## Nb_Co in FM Co(0001) (site depth 4.0 Å)
rev-vdW-DF2 results
remark: this method missed its lab check on pure metals
substitution energy of Nb for Co relative to solid Nb and ferromagnetic bulk Co: 0.19 eV

## substitutional Zr at a top-layer Si site of the Si-terminated TaSi₂(101̄2) surface
BEEF-vdW on rescaled rev-vdW-DF2 geometries results
remark: the same calculation in rev-vdW-DF2 missed its lab check on pure metals
substitution energy of Zr for Si relative to bulk Zr and bulk Si: 0.87 eV
segregation energy E_seg with respect to the same type of site at a depth of 4.2 Å (negative if this site is favoured): -0.96 eV